DD-r²SCAN predicts that the N(O)–N(O) pair in cubic Sc2O3 (Ia-3, no. 206) (most stable geometry for each charge state) (remark: the supercell may bias an open shell's anisotropy; not checked against measurements) has a lowest principal elastic dipole moment at charge +1 and EF = Ev (positive sign: defect expands the lattice) of -4.2 eV, a middle of the three eigenvalues of the elastic dipole P, charge state q = +1, Fermi level pinned at the VBM, P > 0 for expansion of 2.9 eV and a P_max(q = +1, EF = E_VBM), largest eigenvalue of the elastic dipole tensor (positive = expansion) of 11.8 eV.

DFT (r2SCAN) gives a Zn atom (bonded to 4 O at 1.90 to 2.10 Å) in amorphous InZnO_x (In/Zn = 1/5) (quenched sample no. 3, free of defects) (remark: such values missed their lab check; a learned potential made the glass) a ⁶⁷Zn quadrupole coupling constant (C_Q) of 20.1 MHz and a η (EFG) of 0.41.

DD-PBE0 on HSE06 geometries gives a Ni(i) center in corundum (Al2O3) (charge state +2, total spin 1, approximate point group S6) a net spin magnetization summed over all Al sites of -0.01 electrons, a net spin magnetization summed over all Ni sites of 1.66 electrons and a net spin magnetization summed over all O sites of 0.34 electrons.

DFT (r2SCAN) predicts that a pair of substitutional titanium (replacing ruthenium) and interstitial boron atoms in Ru (P63/mmc, no. 194) (2.12 Å pair in a 96-site cell, 2 host atoms common to both first shells, B–Ru coordination number 5) has a nearest B–Ru separation of 1.99 angstrom.

r²SCAN + T-matrix and Boltzmann transport predicts that a Mg(Ga) center in α-Ga2O3 (R-3c, no. 167) (direction-averaged, q = +1, n_def = 1e20 cm⁻³, carrier-phonon scattering not included) (remark: this method missed its lab check on dopants that give free carriers; the defect's scattering is probably a little low) has a lattice contribution to the thermal conductivity at 200 K of 22.0 W/(m·K), a lattice contribution to the thermal conductivity at 400 K of 10.5 W/(m·K) and a lattice contribution to the thermal conductivity at 600 K of 7.06 W/(m·K).

r²SCAN with a full core hole gives an O atom (neighbours Zn at 1.92 Å (which has 4 O), Zn at 1.98 Å (4 O), In at 2.05 Å (6 O), In at 2.10 Å (5 O)) in amorphous In-Zn oxide (In:Zn = 1:3) (defect-free, quenched sample 5, 1 eV broadening, energy scale calibrated to ZnO's measured peak) (remark: such values missed their lab check; a learned potential made the glass) an oxygen K-edge XAS onset (0.25 Mb cross-section threshold) of 531.97 eV, an absorption-weighted mean photon energy ⟨E⟩ at the O K edge from 528 to 548 eV of 539.03 eV, a 1st peak energy in O K-XANES (of 3 peaks) of 533.7 eV, an energy of the 2nd of 3 peaks in the O K-edge XANES of 540.0 eV and an O K-edge photoabsorption peak location (no. 3 of 3) of 546.5 eV.

rev-vdW-DF2 gives SiH4 adsorbed on Co/Si-terminated CoSi(100) precovered with 4.3 PF3 per nm² (1.17 nm² cell) a net Bader charge of the adsorbate of 0.07 e, a work-function difference between the surface with and without the adsorbate of -0.07 eV and a highest adsorbate normal-mode frequency (harmonic approximation) of 2169 cm^-1.

DFT (r2SCAN) predicts that an O atom (bonded to 4 Zn; 2.95 Å from the defect) at an O vacancy with one H 2.1 Å away (charge -1; as H on metal; the missing O was bonded to 1 Ga and 2 Zn; the metals nearest to the vacant site are Ga at 1.4 Å, Zn at 1.7 Å, Zn at 1.7 Å, Zn at 2.9 Å and Ga at 3.2 Å) in amorphous GaZnO_x (Ga/Zn = 1/5) (remark: not checked against measurements; a learned potential made the glass; metals trap two of the electrons, and in HSE06 such forms are almost never as stable as charge +1; without the cell's charged background, about 0.2 eV higher per unit of positive charge; with the core hole its sign may differ) has an O 1s BE shift (initial state only) vs. mean O BE of the defect-free film of -0.23 eV and an O 1s binding energy shift in the initial-state approximation, relative to the same atom without the defect of -0.12 eV.

r²SCAN with HSE06 band edges predicts that a H(i) center in Zn4SeS3 (P-43m, no. 215) (ordered alloy, under the most favorable growth conditions for the defect, Δμ_H = -0.71 eV relative to the elemental phase) (remark: a lower state may be missing; not checked against measurements) has a formation energy E_f of the defect with charge +1 for a Fermi level at the top of the valence band of 0.44 eV, a formation energy E_f of the defect with charge -1 for a Fermi level at the top of the valence band of 4.21 eV and a formation energy with the Fermi level at midgap of 1.95 eV.

HSE06 on r²SCAN geometries predicts that an O atom (bonded to 3 Ga; 3.48 Å from the defect) at an O vacancy holding two H (charge +2; as one H on metal and a hydroxyl; the missing O was bonded to 2 Ga and 1 Zn; nearest metals Ga at 1.9 Å, Ga at 2.2 Å, Zn at 2.6 Å, Ga at 3.0 Å and Ga at 3.6 Å) in amorphous oxide with a metal composition of In:Ga:Zn = 1:4:1 (remark: such values missed their lab check; a learned potential made the glass) has a ¹⁷O quadrupole coupling constant (C_Q) of 5.56 MHz.

LAK ΔSCF on r²SCAN geometries predicts that a Si atom (bonded to 1 H at 1.50 Å and 3 O at 1.60 to 1.71 Å; bonded to the added H; 2.6 Å into the amorphous SiO2 from the electrode's outer plane) at H on O's site (2.0 Å into the amorphous SiO2 from the electrode's outer plane) in a stack of amorphous SiO2 between TiN(001) electrodes with 1.7 more O per nm² (remark: atoms' shifts narrowly missed their lab check; one small model of the interface; the oxide's binding energies are probably too high) has a Si 2p core-electron binding energy (CEBE) from the Fermi level, with one-line calibration to experiment of 103.15 eV.

PBEsol ΔSCF on HSE06+D3(BJ) geometries gives an O atom (bonded to 2 Hf at 1.97 to 1.98 Å with an angle of 106°; 3.4 Å from the defect's centre; 1.9 Å into the amorphous HfO2 from the interface) at an O vacancy with added F (charge +1; 0.5 Å into the amorphous HfO2 from the interface) in a stack of a-HfO2 on monolayer WSe2 (remark: atoms' shifts narrowly missed their lab check; one small model of the interface; includes a wider rearrangement of the stack; atoms move off their sites) an O 1s XPS peak shift toward higher binding energy from the average position inside the amorphous HfO2 before the defect is introduced of -0.79 eV, an oxygen 1s chemical shift excluding final-state screening, referred to the average photoemission line inside the amorphous HfO2 film without the defect of -0.67 eV and a core-hole screening part of the oxygen 1s XPS peak shift from the mean position inside the defect-free amorphous HfO2 layer of -0.12 eV.

ωB97X-D3(BJ) gives the gas-phase metathesis reaction Sn(N(CH3)2)4 + Si2H6 ⟶ SnH(N(CH3)2)3 + CH3N(CH3)SiH2SiH3 a r(Sn–N) of the reacting bond in the first reactant of 2.01 angstrom, a BO_Mayer(Sn–N) of the reacting bond in reactant 1 of 0.87, a Hirshfeld charge of Sn in the first reactant of 0.66 e, a R_Si–H (reacting bond in reactant 2) of 1.49 angstrom, a Si–H Mayer bond order in the second reactant (reacting bond) of 0.95 and a Hirshfeld charge of the reacting Si atom in the second reactant of 0.2 e.

r²SCAN with HSE06 band edges predicts that a Pd(B) center in cubic BP (best-case growth conditions for incorporation, μ_Pd = -0.52 eV and μ_B = -0.48 eV with the elemental standard states as zero) (remark: the defect may not keep this charge in a larger cell; an unsure finite-size correction; not checked against measurements) has a formation energy E_f of the defect with charge +3 for a Fermi level at the top of the valence band of 3.69 eV.

RPBE//rev-vdW-DF2 predicts that AlH3(N(CH3)3) adsorbed on Al-terminated Al3Ta(110) precovered with 17.9 Ta per nm² (A = 1.4 nm²) (remark: the same calculation in rev-vdW-DF2 missed its lab check on clean surfaces; a bond is so stretched that an adsorbate may be little more than its pieces; an adsorbed state may be short-lived; it may split as it lands) has an E_ads (negative if bound) of -3.17 eV and a shift in adsorption energy vs. the clean surface (positive if weaker) of -2.42 eV.

HSE06 on r²SCAN geometries gives a Ga atom (bonded to 4 O at 1.78 to 1.89 Å) in amorphous GaZnO_x (Ga/Zn = 5/1) (quenched sample no. 5, free of defects) (remark: such values missed their lab check; a learned potential made the glass) a gallium-71 quadrupolar coupling C_Q of -23.4 MHz.